Computed values

## In8P6AsSb (Pm), neutral P vacancy (site 4 of 6), 32-atom cell, from the pure elements
HSE06 results
remark: doubtful: it includes the strain energy of another functional's geometry
defect formation enthalpy ΔH_f: 2.92 eV

## Au3SnSb2 (I4/mmm), neutral Au monovacancy (V_Au) (next to 2 Sb and 4 Sn), supercell size: 30 atoms, reference: pure elements
PBEsol results
defect formation enthalpy ΔH_f: 1.00 eV

## Ca2SnGeSe4 (P2/m), neutral Li interstitial defect (Li_i), supercell size: 32 atoms, reference: pure elements
r2SCAN results
defect formation enthalpy ΔH_f: 0.05 eV

## La2Ni2Sn (P4/mbm), neutral Ni monovacancy (V_Ni), supercell size: 30 atoms, reference: pure elements
LDA results
remark: doubtful: it includes the strain energy of another functional's geometry
defect formation enthalpy ΔH_f: 0.31 eV

## Sc2ZrGaN (P4/mmm), neutral Sc vacancy, 30-atom cell, from the pure elements
mBEEF results
remark: doubtful: it includes the strain energy of another functional's geometry
defect formation enthalpy ΔH_f: 1.52 eV

## Ba2SrCa (P4mm), neutral Ba-on-Sr antisite, 32-atom cell, from the pure elements
PBEsol results
defect formation enthalpy ΔH_f: 0.01 eV

## Cd4SSe2Te (Amm2), neutral Te-on-S antisite (Te_S), supercell size: 32 atoms, reference: pure elements
TM results
remark: doubtful: it includes the strain energy of another functional's geometry
defect formation enthalpy ΔH_f: 0.36 eV

## Ti3Ag3S8 (R-3m), neutral Ti self-interstitial (Ti_i), supercell size: 28 atoms, reference: pure elements
PBEsol results
remark: doubtful: the cells may differ in a second way, such as a distortion that only some of them made, so their differences needn't come from the stated change
defect formation enthalpy ΔH_f: -2.98 eV

## InGa2Al5P8 (Pm), neutral P monovacancy (V_P) (site 6 of 8), supercell size: 32 atoms, reference: pure elements
LDA results
remark: doubtful: it includes the strain energy of another functional's geometry
defect formation enthalpy ΔH_f: 4.27 eV

## MgSnSb (P1), neutral Mg-on-Sn antisite (Mg_Sn) (site 2 of 2), supercell size: 24 atoms, reference: pure elements
PBEsol results
defect formation enthalpy ΔH_f: 0.34 eV

## La5YSb6 (C2/m), neutral Sb vacancy (site 1 of 2), 36-atom cell, from the pure elements
r2SCAN+SOC results
remark: doubtful: it includes the strain energy of another functional's geometry
defect formation enthalpy ΔH_f: 3.52 eV

## LuPd2Si2 (I4/mmm), neutral Pd interstitial, 25-atom cell, from the pure elements
r2SCAN+SOC results
defect formation enthalpy ΔH_f: 1.40 eV

## SrBeAsH (P3m1), neutral H interstitial, 36-atom cell, from the pure elements
PET-OMat-S (machine-learned potential) results
defect formation enthalpy ΔH_f: 0.96 eV

## Ga3AlN2Sb2 (P1), neutral Ga monovacancy (V_Ga) (site 1 of 6), supercell size: 32 atoms, reference: pure elements
PET-OMat-S (machine-learned potential) results
defect formation enthalpy ΔH_f: 0.93 eV

## WSn3S5Se3 (Cm), neutral W-on-Sn antisite (W_Sn) (next to 5 S and 1 Se), supercell size: 24 atoms, reference: pure elements
PBEsol results
defect formation enthalpy ΔH_f: -0.60 eV

## NbPtGe (P-6m2), neutral Ge-on-Nb antisite, 36-atom cell, from the pure elements
HSE06 results
remark: doubtful: it includes the strain energy of another functional's geometry
defect formation enthalpy ΔH_f: 1.71 eV

## SrCaGa4O8 (Imm2), neutral O self-interstitial (O_i), supercell size: 28 atoms, reference: pure elements
r2SCAN+rVV10 results
remark: doubtful: it includes the strain energy of another functional's geometry
defect formation enthalpy ΔH_f: 1.05 eV

## ZnVAlO4 (Imma), neutral vanadium-on-Zn antisite, supercell size: 28 atoms, reference: pure elements
PBEsol results
defect formation enthalpy ΔH_f: 0.12 eV

## TaNb12Sb3 (Pmmm), neutral Nb monovacancy (V_Nb) (site 1 of 5), supercell size: 32 atoms, reference: pure elements
r2SCAN results
defect formation enthalpy ΔH_f: 3.63 eV

## AgCu4Sn (F-43m), neutral Ag monovacancy (V_Ag), supercell size: 24 atoms, reference: pure elements
LAK results
remark: doubtful: it includes the strain energy of another functional's geometry
defect formation enthalpy ΔH_f: 0.35 eV

## SrFe2PAs (I4mm), neutral Sr vacancy, 25-atom cell, from the pure elements
HSE06 results
remark: doubtful: it includes the strain energy of another functional's geometry
defect formation enthalpy ΔH_f: 3.36 eV

## CrAl7 (Fm-3m), neutral Al monovacancy (V_Al) (next to 10 Al and 2 Cr), 32-atom simulation cell, Al-rich chemical potentials
revTPSS results
remark: doubtful: it includes the strain energy of another functional's geometry
defect formation enthalpy ΔH_f: 1.16 eV

## In3Al5PAs7 (R3m), neutral Al monovacancy (V_Al) (site 5 of 5), supercell size: 48 atoms, reference: pure elements
PBEsol results
remark: doubtful: it relaxed to a cell whose proportions differ from the given one's by over 8%
defect formation enthalpy ΔH_f: 4.02 eV

## CaPd6Cu6 (C2/m), neutral Cu monovacancy (V_Cu) (site 2 of 2), supercell size: 26 atoms, reference: pure elements
BEEF-vdW results
remark: doubtful: it includes the strain energy of another functional's geometry
defect formation enthalpy ΔH_f: 0.83 eV

## Al6P2As3Sb (P3m1), neutral P-on-As antisite (P_As) (site 3 of 3), supercell size: 48 atoms, reference: pure elements
AM05 results
remark: doubtful: it includes the strain energy of another functional's geometry
defect formation enthalpy ΔH_f: -0.21 eV

## Nb2NiSi2 (Immm), neutral Nb monovacancy (V_Nb), supercell size: 35 atoms, reference: pure elements
LDA results
remark: doubtful: it includes the strain energy of another functional's geometry
defect formation enthalpy ΔH_f: 3.98 eV

## hexagonal Nb5Ge3, neutral O interstitial defect (O_i), 32-atom simulation cell, Ge-rich chemical potentials
r2SCAN results
defect formation enthalpy ΔH_f: -4.21 eV

## Cd4Al6O12S (I-43m), neutral Cd vacancy, 46-atom cell, from the pure elements
MS0 results
remark: doubtful: it includes the strain energy of another functional's geometry
defect formation enthalpy ΔH_f: 5.95 eV

## CaHfV2O8 (I-4m2), neutral vanadium monovacancy (v_V) (site 1 of 2), supercell size: 36 atoms, reference: pure elements
PBEsol results
defect formation enthalpy ΔH_f: 12.80 eV

## Ti3Pd2Al2 (R-3m), neutral Al-on-Ti antisite (Al_Ti) (next to 6 Al, 4 Pd and 4 Ti), supercell size: 28 atoms, reference: pure elements
LDA results
remark: doubtful: it includes the strain energy of another functional's geometry
defect formation enthalpy ΔH_f: -0.72 eV

## V7Ir (I4/mmm), neutral Ir-on-V antisite (site 1 of 3), 32-atom cell, V-rich
HSE06 results
remark: doubtful: it includes the strain energy of another functional's geometry
defect formation enthalpy ΔH_f: 1.24 eV

## In3GaAl4N8 (P3m1), neutral Al monovacancy (V_Al) (site 2 of 4), supercell size: 48 atoms, reference: pure elements
r2SCAN results
defect formation enthalpy ΔH_f: 8.62 eV